Computed values

| formula | space group | case | method | result | lab value |
|---|---|---|---|---|---|
| rhombohedral Hf2TiB4N | R-3m | - | DFT (r2SCAN) | shear modulus of elasticity 231 GPa; tensile modulus 535 GPa | - |
| cubic AuI | F-43m | - | r2SCAN+rVV10 | density 8.17 g/cm3; energy relative to competing phases 196 meV per atom; E_coh per atom 2.47 eV/atom; N(E_F) 0.00 per eV per atom | AuI (P42/ncm): cohesive energy = 117.4 kcal/mol, or 2.545 eV per atom (298 K); AuI (tetragonal, P42/ncm): density = 8.25 g/cm³ |
| hexagonal La3TiBi5 | P6_3/mcm | - | DFT (r2SCAN) | net magnetization 0.00 μB/atom | - |
| orthorhombic KSrLaTe7 | Cmcm | (010)-oriented surface | r2SCAN+rVV10 | work function φ 5.29 eV | - |
| monoclinic Nd2CoGe2 | C2/m | (20-1)-oriented surface | DFT (r2SCAN) | work function φ 2.53 eV | - |
| monoclinic NdNOF4 | P2_1/m | - | r2SCAN+rVV10 | density 4.47 g/cm3; energy relative to competing phases 31 meV per atom | - |
| monoclinic Ca2(O2)Cl2 | C2/m | - | r2SCAN+rVV10 | net magnetization 0.00 μB/atom | - |
| tetragonal Li2MgThS4 | I-42m | - | DFT (r2SCAN) | reflectance at a wavelength of 58.4 nm from time-dependent density functional theory 4.7 %; reflectance at a wavelength of 30.4 nm from time-dependent density functional theory 0.34 %; TDDFT absorption depth at 58.4 nm 17.6 nm; TDDFT absorption depth at 30.4 nm 102.7 nm | - |